First-principles data

cubic wolfram (Im-3m), vacancy-mediated jump of one Ta solute atom into an adjacent vacant W site, d = 2.74 Å, Δ(x, y, z) = (0.5, 0.5, 0.5) in fractional coordinates
functional: r²SCAN
remark: not checked against measurements
migration barrier: 1.73 eV

hexagonal elemental ruthenium (P6_3/mmc), vacancy-mediated jump of one W solute atom into an adjacent vacant Ru site, d = 2.7 Å, Δ(x, y, z) = (1, 1, 0) in fractional coordinates
functional: RPBE
remark: not checked against measurements
migration barrier: 2.00 eV